DFT results

TiMoTaC3 in P3m1, trigonal, uniaxial strain ε = -2% along [0001] by r2SCAN -> density of electronic states g(E) within roughly 0.2 eV on either side of the Fermi level 0.387 states/eV per atom, total energy per atom referenced to zero strain 6.058 meV per atom, uniaxial tensile stress (negative in compression) -9.162 GPa
WHf2Si2C5 in R3m, rhombohedral by LDA -> density of electronic states g(E) within roughly 0.2 eV on either side of the Fermi level 0.263 states/eV per atom
V4ZnAlC2 in P-6m2, hexagonal by PBEsol -> density of electronic states g(E) within roughly 0.2 eV on either side of the Fermi level 0.564 states/eV per atom
ScPt6Ag in P4/mmm, tetragonal, (001) biaxial strain, ε∥ = +1.6%, ε⊥ = 0 by r2SCAN-L -> density of electronic states g(E) within roughly 0.2 eV on either side of the Fermi level 1.023 states/eV per atom, total energy per atom referenced to zero strain 10.02 meV per atom, avg. in-plane stress (+ = tension) 6.165 GPa
LaZrPd6 in P4/mmm, tetragonal, uniaxial strain ε = -0.75% along [100] by r2SCAN -> density of electronic states g(E) within roughly 0.2 eV on either side of the Fermi level 0.173 states/eV per atom, total energy per atom referenced to zero strain 0.483 meV per atom, uniaxial tensile stress (negative in compression) -1.196 GPa
InAl3N2P2 in P3m1, trigonal by OFR2 -> density of electronic states g(E) within roughly 0.2 eV on either side of the Fermi level 0.078 states/eV per atom
Ti3FeRh2 in P4/mmm, tetragonal by MS-B86bl -> density of electronic states g(E) within roughly 0.2 eV on either side of the Fermi level 0.794 states/eV per atom
HfTa4C3N in Cm, monoclinic, under uniaxial strain of +1% in the [100] direction, other dimensions fixed by TPSS -> density of electronic states g(E) within roughly 0.2 eV on either side of the Fermi level 0.434 states/eV per atom